First-principles data

compound	symmetry	system	theory	theoretical band gap [eV]
AuBiO2	P21/m	-	GGA-PBEsol	0.82
intermetallic Ca2RhPt3	R-3m	shear strain of +6.75% between the [1-100] and [0001] directions	HSE	0.00